DFT results

compound; space group; theory; result
Zr2CTe; P63/mmc; r2SCAN; E_f -1.05 eV per atom
LiTl₁₁Pa₄F₃₂; Pm; PBE0; "density ρ 6.67 g cm⁻³; energy relative to competing phases 12 meV per atom"